First-principles data

When SrAsH [R3m, #160] is calculated with r²SCAN+rVV10, the onset of strong absorption (10 per μm) is 2.142 eV, the reflectance at 589 nm is 29.27 %, the refractive index at 589 nm is 3.303, the extinction coefficient at 589 nm is 0.403, the refractive index at 193 nm is 1.958 and the extinction coefficient at 193 nm is 1.925.
We ran MS0 on NaAgIn$_2$Se$_4$ [Aem2, #39] (remark: doubtful: it includes the strain energy of another functional's geometry) and found that its energy relative to the I-4 order is 41.43 meV/atom.
As measured, unstrained FePSe (arsenopyrite type, P21/c) has a density of 6.2 g/cm³ (298 K, X-ray density). When FePSe [P2$_1$/c, #14] (-1.5% strain applied along the [001] axis) is calculated with hybrid DFT (HSE06), the lattice constant a is 5.645 Å, the lattice constant b is 5.691 Å, the lattice constant c is 5.636 Å, the density is 6.570 g/cm³, the mean distance to the nearest neighbour is 2.258 Å and the shortest distance from P to its first shell of neighbours is 2.264 Å.
We ran PET-OMat-S (machine-learned potential) on Mg$_2$NiAl [P6$_3$/mmc, #194] (-0.75% strain applied along the [1$\bar{1}$00] axis) and found that its volume is 16.8 Å³ per atom.
When Zr$_2$VAu [P4/mmm, #123] is calculated with hybrid DFT (HSE06), the calculated band gap is 0.00 eV.
When HfPoSe4 [P2/m] is calculated with rVV10 (remark: doubtful), the mean electron mass is 0.32 electron masses.
We ran DFT (PBEsol) on Mo$_2$GaC [P$\bar{6}$m2, #187] ([1$\bar{1}$00]–[11$\bar{2}$0] shear strain: +1.5%) and found that its mean Fermi velocity is 3.660 10⁵ m/s, its energy relative to the unstrained cell is 0.944 meV/atom and its shear stress is 1.369 GPa.
When In$_2$GaAlSb$_4$ [Amm2, #38] (biaxially strained by +1% in the (001) plane) is calculated with DFT (r2SCAN) (remark: without LO-TO splitting), the top optical phonon is 300 cm⁻¹.
As measured, H8Zn3P2O12 (α-hopeite, Pnma) has a formation enthalpy of -4102 kJ/mol, or -1.7006 eV/atom (298 K). When H$_8$Zn$_3$P$_2$O$_{12}$ [P2$_1$/c, #14] is calculated with hybrid DFT (HSE06), the energy of formation is -1.58 eV per atom.
We ran GLLB-SC on Li7TaO6 [R3] (+1% biaxial strain in the (10-10) plane, other dimensions held) and found that its hole mass (harmonic mean over directions) is 1.512 m_e.
We ran PET-OMat-S (machine-learned potential) on Zr$_3$B$_4$ [Immm, #71] and found that its lowest optical phonon at the zone centre (negative if imaginary) is 182.4 cm⁻¹.
We ran DFT (PBEsol) on In$_2$GeS [Pmn2$_1$, #31] and found that its volume is 27.5 Å³ per atom.
When Ga7P5Sb2 [R3m] (+1.5% biaxial strain in the (10-10) plane, other dimensions held) is calculated with DFT (PBEsol), the mean distance to the nearest neighbour is 2.410 Å, the shortest distance from P to its first shell of neighbours is 2.363 Å and the longest distance from P to its first shell of neighbours is 2.438 Å.
We ran HSE06+D3(BJ) on In$_2$Ga$_4$Te$_3$S$_3$ [Cm, #8] ([010]–[001] shear strain: +2.25%) and found that its calculated smallest direct gap is 1.869 eV.
When InScGe$_2$O$_7$ [C2, #5] is calculated with DFT (PBEsol), the volume is 12.7 Å³ per atom.
We ran hybrid DFT (HSE06) on tetragonal strontium tin oxide [I4/mcm, #140] (biaxially strained by +1.5% in the (001) plane) and found that its mean electron mass is 0.28 electron masses.
When Mn4NiC2As [P-6m2] is calculated with DFT (PBEsol) (remark: without LO-TO splitting), the top optical phonon is 635 cm⁻¹.
We ran SevenNet-l3i5 (machine-learned potential) on VMo$_2$C$_2$ [R$\bar{3}$m, #166] (remark: without LO-TO splitting) and found that its top optical phonon is 597 cm⁻¹.
When Cd$_5$Zn$_3$Se$_6$Te$_2$ [R3m, #160] is calculated with r²SCAN+D3(BJ) (remark: doubtful: the gap is so narrow that the bands may be inverted), the mean electron mass is 0.09 electron masses.
When ZrSeTe [P6$_3$mc, #186] is calculated with DFT-LDA, the density of states within about 0.2 eV of the Fermi level is 0.306 states/eV per atom.
Experiment gives unstrained KTaO3 (Pm-3m) a band gap of 3.4 eV. We ran DD-RSH-CAM on cubic perovskite potassium metatantalate ([110]–[001] shear strain: +1.5%) and found that its calculated band gap is 4.23 eV.
When Pu$_2$O$_2$Te [P$\bar{3}$m1, #164] is calculated with DFT (r2SCAN), the volume is 20.5 Å³ per atom.
When NaGeP [R3m, #160] is calculated with hybrid DFT (HSE06) (remark: doubtful: it includes the strain energy of another functional's geometry), the energy of formation is -0.32 eV per atom.
When Mn2RuGa [P4/mmm] (at 4 GPa) is calculated with SCAN, the density of states within about 0.4 eV of the Fermi level is 0.490 states/eV per atom and the largest spin moment on one atom is 3.558 μB.